Computed values

According to HSE06, the point defect Pt(Ta) in B-Ta2O5 (using elemental reference phases for the atomic chemical potentials) (remark: a hybrid suits this metal reservoir poorly; not checked against measurements) has an E_form at the VBM (q = -3) of 19.16 eV.